formula  symmetry  system  method  remark  result
hydroxylated α-cristobalite SiO₂(101) (single silanols, 4.9 OH/nm²)  -  band of the symmetric C-H stretch of CH3 bonded to C (mixed with the symmetric C-H stretch of CH2 bonded to C and N; 2 modes per cell) at the reacting site after the step O-H* + SiMe3(NEt2) → O-SiMe2(NEt2)* + CH4, slab model with a cell area of 1.6 nm²  r2SCAN+rVV10  not checked against measurements; the product may have lower forms  infrared intensity (per cell, field normal to the surface) 9.0 km/mol
a-In–Ga–Zn–O with cation ratio In:Ga:Zn = 1:2:1  -  Ga atom (bonded to 4 O; 3.07 Å from the defect) at an O vacancy holding one H (charge -1; as H on metal; the missing O was bonded to 1 In, 1 Ga and 1 Zn; nearest metals In at 1.6 Å, Zn at 1.9 Å, Ga at 2.1 Å, Ga at 3.1 Å and Ga at 3.3 Å)  HSE06 on r2SCAN geometries  such values missed their lab check; a learned potential made the glass; it may ionize in a larger cell; metals trap two of the electrons, and in HSE06 such forms are almost never as stable as charge +1; includes a lasting rearrangement of the glass; the sign means little, as η is near 1  quadrupole coupling C_Q of ⁷¹Ga -20.9 MHz
GaAs (gallium arsenide)  F4̄3m  Li_i at the 30° As-core Shockley partial, Burgers vector 1/6⟨112⟩, line along ⟨110⟩, glide plane (111), core structure: glide set, with its core atoms paired along the line, one defect per 16.0 Å of line  HSE06 on r2SCAN geometries  not checked against measurements  most stable charge state (at the core, Fermi level at mid-gap) -1 e; most stable charge state (in the bulk, Fermi level at mid-gap) 1 e
zinc-blende gallium phosphide  -  Cr-on-Ga substitution (Cr_Ga), most stable geometry for each charge state  HSE06  not checked against measurements  transition level above the valence band top at a hydrostatic volume change of -1.5% (0/-1) 0.957 eV; transition level above the valence band top at a hydrostatic volume change of +1.5% (0/-1) 0.917 eV; transition level above the valence band top at -2% biaxial strain in the (001) plane in the most favourable orientation (0/-1) 0.924 eV; transition level above the valence band top at +2% biaxial strain in the (001) plane in the most favourable orientation (0/-1) 0.723 eV; transition level above the valence band top at -1% strain under uniaxial stress along [110] in the most favourable orientation (0/-1) 0.880 eV; transition level above the valence band top at +1% strain under uniaxial stress along [110] in the most favourable orientation (0/-1) 0.919 eV
amorphous silicon oxycarbide with 9% C and no H (modelled as Si42C10O64)  -  reaction Si-O + CH3OH → Si-OCH3 + H-O of one molecule with one Si-O bond, at one 1.67 Å bond picked for a low transition state, with the attacked Si bonded to 4 O, and the leaving O to 2 Si at an angle of 133° to the bond  rev-vdW-DF2 on r2SCAN+rVV10 geometries  barely checked against measurements; the glass is a bond-switching model; other bonds change too; probably about 0.2 eV too low, to judge by coupled cluster on molecules; includes the molecule's move from another atom, where it may react more easily  activation barrier (from the molecule's lowest state beside the bond) 0.62 eV
layered hexagonal (held flat) Zn0.67Mg0.33O with Ca on 16.7% of the cation sites  -  stress-free, one quasi-random Zn24Mg16Ca8O48 cell  r2SCAN+rVV10  -  mean Bader charge of Zn 1.28 e; mean Bader charge of Mg 1.74 e; mean Bader charge of Ca 1.51 e; mean Bader charge of O -1.47 e
an O vacancy near the interface of Al2SiO5 on GaN(0001)  -  3.0 Å into the amorphous Al2SiO5 from interface 1, the Ga face, (0001), of GaN against Al2SiO5, total charge +1, reaction: H in the O vacancy → the vacancy + H on a nearby anion  HISS + transition-state theory with a kT/h prefactor  one path at one site in one model; the products have a lower arrangement; not checked against measurements  log10 of the zero-point-corrected reverse rate per second (at 125 °C) 2.4; log10 of the zero-point-corrected reverse rate per second (at 400 °C) 6.9
the gas-phase protolysis SiH2IOH + H2O → SiH2(OH)2 + HI  -  -  PW6B95-D3(BJ)//ωB97X-D3(BJ)  the same calculation in ωB97M-V missed its lab check on activation energies  activation enthalpy at 298 K (from separated reactants, singlet path) 43.1 kJ/mol
erbium-doped ZrO₂ in the polar Pca2_1 phase, Er on 6.25% of cation sites with compensating V_O on 1.56% of O sites  -  (001) film with εxx = εyy = +2% in the film plane, one Zr₃₀Er₂O₆₃ SQS supercell, all polar units switched together via the tetragonal phase  LDA  not checked against measurements; the tetragonal structure is no minimum here, so the path may pass by others  switching barrier 34.7 meV per formula unit; energy of the reversed state relative to the start, with the dopants left in place 10.0 meV per formula unit; spontaneous polarization (half the charge switched along c) 45.7 μC/cm²
hexagonal lanthanum oxide  -  Sr-F pair (Sr_La–F_O), 0 charge state, on the 6-fold coordinated O site (O–La = 2.73 Å)  r²SCAN  such values missed their lab check, which had only other elements  initial-state La 3d binding-energy shift from the perfect crystal (mean over 2 atoms 3.1 Å from the defect's centre) 0.08 eV; initial-state La 3d binding-energy shift from the perfect crystal (mean over 2 atoms 3.2 Å from the defect's centre) 0.03 eV; initial-state La 3d binding-energy shift from the perfect crystal (one atom 4.2 Å from the defect's centre) 0.05 eV
SiO2 on 4H-SiC(1-100)  -  O atom (bonded to 2 Si at 1.64 Å with an angle of 137°; 3.6 Å from the defect's centre; 4.7 Å into the amorphous SiO2 from the other interface) at interstitial C (charge 0; 5.7 Å into the amorphous SiO2 from the interface) in a stack  HSE06  one small model of the interface  intrinsic-atomic-orbital (IAO) charge of O (ground state) -0.91 e
amorphous ternary oxide containing indium and zinc in a mole ratio of 2 to 1  -  In atom (bonded to 5 O; 3.49 Å from the defect) at interstitial H (charge -1; as a hydroxyl; nearest metals Zn at 2.5 Å, Zn at 2.6 Å, Zn at 2.6 Å, In at 2.7 Å and In at 2.8 Å)  r²SCAN  not checked against measurements; a learned potential made the glass; it may ionize in a larger cell; metals trap two of the electrons, and in HSE06 such forms are almost never as stable as charge +1; without the cell's charged background, about 0.2 eV higher per unit of positive charge; with the core hole its sign may differ  initial-state In 1s binding-energy shift (relative to its element's mean in the defect-free film) 0.03 eV; initial-state In 1s binding-energy shift (relative to the same atom without the defect) -0.11 eV
H/Si(110) (H-capped everywhere but the reacting site)  -  band of the bend of SiH bonded to three Si (2 modes per cell) at the reacting site after the step Cl* + H* → HCl(g) (at two top atoms that face each other across a trough (Ge-Cl and Ge-H)), slab model with a cell area of 1.3 nm²  r2SCAN+rVV10  the product may have lower forms  harmonic wavenumber (intensity-weighted mean) 623 cm-1; harmonic wavenumber with D in place of H 466 cm-1
a-In–Ga–Zn–O with cation ratio In:Ga:Zn = 1:4:1  -  H atom (neighbours In at 1.83 Å (which has 4 O); nearest O at 2.66 and 2.69 Å) at interstitial H (charge -1; as H on metal; nearest metals In at 1.8 Å, In at 3.0 Å, Ga at 3.1 Å, Ga at 3.2 Å and Ga at 3.2 Å)  r²SCAN  such values missed their lab check, which had only other elements; a learned potential made the glass; usually not the lowest form at this charge; includes a lasting rearrangement of the glass  quadrupole coupling C_Q of ²H 0.041 MHz; field-gradient asymmetry η 0.05
amorphous Ga-Zn oxide (Ga:Zn = 1:2)  -  O atom (bonded to 1 Ga and 2 Zn at 1.81 to 1.96 Å), defect-free, quenched sample 6  LAK on r2SCAN geometries  such values missed their lab check; a learned potential made the glass  quadrupole coupling C_Q of ¹⁷O 3.42 MHz
single-layer TiOCl₂ with the NbOI₂-type structure  -  structural relaxation initialized in a polar state  HSE06 on r2SCAN+rVV10 geometries  not checked against measurements; another form is lower than the polar one  computed band gap 3.53 eV